DFT results

* ZrVSb in P4/nmm, (112) face: r2SCAN+rVV10 surface energy 1.7 J/m²
* C40 CrSi2 in P6222, (0001) face, non-spin-polarized: r2SCAN electron work function 4.2 eV [experiment: CrSi2 (P6222): work function 3.78 eV]
* RbBiRh2O6 in R-3: PBEsol average surface energy of the equilibrium crystal shape 0.55 J/m², Wulff area fraction of the main facet family 51 %, flatness of the Wulff construction 2.76, equilibrium crystal shape (ECS) elongation 1, sphericity Ψ of the equilibrium particle shape 0.77, ΔEf (5 nm particle) -1.028 eV/atom
* CsMgF3 in Pm-3m: r2SCAN STH binding energy 1.36 eV, single-particle level of the hole polaron measured from the VBM 4.12 eV
* NdThP3Se in P21/m: the free ion's multiplets free-ion μ_eff of the f ion at 300 K 3.7 Bohr magnetons
* Li2BaI4 in Pnma, (001) face: r2SCAN+rVV10 ionisation energy 6.5 eV
* AlAs grown cation-first on GaAs that is strained by −2.5%: VASP (PBE) (remark: positive if it keeps its carrier in the second material) valence-band lineup 0.499 eV, CBM offset 0.127 eV
* alpha-Rh2O3: r2SCAN formation energy from the elements -0.9 eV/atom [experiment: Rh2O3 (phase not stated): formation enthalpy -91.5 kcal/mol (298 K)]
* LiReNiAl3 in P4mm: r2SCAN+rVV10 formation energy from the elements -0.3 eV/atom
* CaYGa2 in Pmmn: PBE formation energy from the elements -0.6 eV/atom
* Pt3In2 in P63/mmc: PBE density 13.97 g/cm³, formation energy ΔEcp relative to the most competing phases -40 meV per atom, cohesion energy 4.73 eV/atom, electronic DOS g(EF) 0.14 per eV per atom
* AcAsO4 in P21/c, neutral vacant O site: r2SCAN change in total supercell magnetisation on introducing a vacancy 0.00 Bohr magnetons
* KPt2Ga2 in P-3m1: r2SCAN atomic volume 24 Å³/atom
* La3Ac in Pm-3m: PBE formation energy from the elements 0.0 eV/atom
* SrB2O4 in Pbcn: r2SCAN density 3.34 g/cm³, formation energy ΔEcp relative to the most competing phases 7 meV per atom, cohesion energy 6.56 eV/atom
* GaSe grown at 900 °C and anion share 1 with Cd and O doping concentrations of 10^18.3 and 10^20.3 cm⁻³: our DFT code (r2SCAN) log10 of the free hole concentration p in cm⁻³ 17.70, acceptor level measured from the valence-band edge 0.124 eV, log₁₀ solid solubility (cm⁻³) 18.03, μ − μ_sat 0.257 eV
* Si: the Si(001) surface with 1 N, 2 O and 2 H added, structure 7cbcbe: r2SCAN energy relative to the initial configuration -1.05 eV
* TaV2SbO10 in P21/c: HSE06 calculated direct band gap 4.13 eV
* YAu2 in I4/mmm: r2SCAN+rVV10 calculated electronic band gap 0.0 eV
* Ba2Sc2O5 in Ima2: r2SCAN formation energy from the elements -3.4 eV/atom
* Zn3(AsO4)2 in R-3m: r2SCAN formation energy from the elements -1.5 eV/atom
* Na2SnSe2 in Pnma: r2SCAN magnetization M 0.0 μB per atom
* scheelite-type BaWO4 in I41/a: r2SCAN self-trapping energy of the electron polaron 1.01 eV, self-trapped electron level depth 2.56 eV, E_CBM − E_level for an electron self-trapped on tungsten 2.56 eV
* ordered CuGa0.5Al0.5Se2 in I-4: r2SCAN+rVV10 magnetization M 0.0 μB per atom